According to r²SCAN, an In atom (with a share of the trapped electrons; neighbours O at 2.10, 2.36, 2.55 and 2.60 Å; nearest metal In at 3.32 Å; 1.81 Å from the defect) at an O vacancy (charge 0; the missing O was bonded to 3 In; nearest metals In at 1.8 Å, In at 2.3 Å, In at 2.3 Å, Ga at 3.6 Å and Zn at 3.6 Å) in low-density a-InGaZnO<sub>4</sub> (ρ = 5.53 g/cm³) (remark: not checked against measurements; a learned potential made the glass; with the core hole its sign may differ) has an initial-state indium 1s core-electron binding energy minus its mean value in the film without defects of 0.27 eV and an In 1s binding energy shift in the initial-state approximation, relative to the same atom without the defect of 0.09 eV.